Q: What does r2SCAN meta-GGA give for tetragonal CsF13Sb4 (I-4)?
A: The formation energy is -2.59 eV/atom.

Q: What does DFT (PBE) give for monoclinic Mn12P7ScZr (Pm)?
A: The formation energy is -0.73 eV/atom.

Task: estimate the DFT (PBE) result for trigonal FeNb10Sn7 (P-31m).
Answer: formation energy -0.11 eV/atom

Q: What does DFT (PBE) give for rhombohedral AlAs2Ga3Sb2 (R3m)?
A: The formation energy is -0.23 eV/atom.

Q: What does MACE-MPA-0 (machine-learned potential) give for trigonal CdMgO4Zn2 (P3m1) (P3m1 ordered phase, 30% dissimilar pairs)?
A: The formation energy is -1.74 eV/atom.

Q: What does SevenNet-l3i5 (machine-learned potential) give for monoclinic HfO8Si2Zr (Cm)?
A: The formation energy is -2.92 eV/atom.

Task: estimate the DFT (PBE) result for trigonal Cl2HfSr (P-3m1) (remark: doubtful: it includes the strain energy of another functional's geometry).
Answer: formation energy -0.81 eV/atom

Task: estimate the DFT-LDA result for TiWS3Te (P3m1) (remark: doubtful: it includes the strain energy of another functional's geometry).
Answer: formation energy -0.96 eV/atom

Task: estimate the PW91 result for orthorhombic AsNPb3 (Pnma) (remark: doubtful: it includes the strain energy of another functional's geometry).
Answer: formation energy 0.33 eV/atom

Q: What does WC give for monoclinic ordered Ta1.5Nb0.5C (P2/m) (remark: doubtful: it includes the strain energy of another functional's geometry)?
A: The formation energy is -0.64 eV/atom.

Task: estimate the DFT (PBE) result for tetragonal PbTe2Zn (I4/mcm).
Answer: formation energy -0.29 eV/atom

Task: estimate the DFT (PBE) result for PbZn6S7 (R3m).
Answer: formation energy -0.71 eV/atom